## GaTa3Ge4As in C2
DFT-r2SCAN results
density: 11.24 g/cm³
energy above competing phases: 105 meV/atom
cohesive energy: 5.23 eV/atom
states at Fermi level: 0.39 per eV per atom

## CdIn4P4S in R3m, (01-120) surface
HSE06, as a correction to r2SCAN+rVV10 results
ionisation energy by HSE06 at the most stable face: 5.49 eV
electron affinity by HSE06: 4.06 eV

## Co2Ni2N in Pmma
DFT-r2SCAN results
shear modulus: 81 GPa
Young's modulus: 215 GPa

## CuHfSi (210) in Pnma
DFT-r2SCAN results
surface energy: 1.83 J/m²

## Ca2SrSbI3 (110) in P4/mmm
DFT-r2SCAN results
surface energy: 0.37 J/m²

## Ag8MnGa7O8S8 in P1
r2SCANh results
volume: 18.5 Å³ per atom

## As2Te3 in P2_1/c
r2SCAN+rVV10 results
barrier to sliding: 4.97 meV/Å²

## Hf10C6As5 (001) in P2/m
DFT-r2SCAN results
surface energy: 1.28 J/m²

## FeHf3Si3 in Cmcm
DFT-r2SCAN results
density: 9.99 g/cm³
energy above competing phases: 2 meV/atom
cohesive energy: 6.18 eV/atom
states at Fermi level: 0.37 per eV per atom

## MnGa2AlO6 in P-1
DFT-HSE06 results
formation energy: -2.23 eV per atom

## Ti4HfN5 in R-3m
DFT-r2SCAN results
density: 7.36 g/cm³
energy above competing phases: 29 meV/atom
cohesive energy: 6.81 eV/atom
states at Fermi level: 0.41 per eV per atom

## RhLa5Sb4 in P4/nmm
r2SCAN+rVV10 results
density: 6.44 g/cm³
energy above competing phases: 129 meV/atom
cohesive energy: 5.06 eV/atom
states at Fermi level: 0.13 per eV per atom

## half-Heusler HfRhSb in F-43m, interstitial He
DFT-r2SCAN results
remark: in a cell of 12 atoms
binding energy of one added He atom: -1.07 eV
volume that one added He atom takes up: 2.7 Å³

## Zr6Y2SrN9 in C2/m
DFT-r2SCAN results
magnetic moment: 0.00 μB per atom

## W2NbRbO9 in Cmm2
DFT-HSE06 results
theoretical band gap: 3.55 eV

## KBa3CaB3N6 in R-3m
r2SCAN+U ΔSCF, scaled to measurement results
estimated energy of Ce³⁺'s lowest 4f-5d absorption: 2.42 eV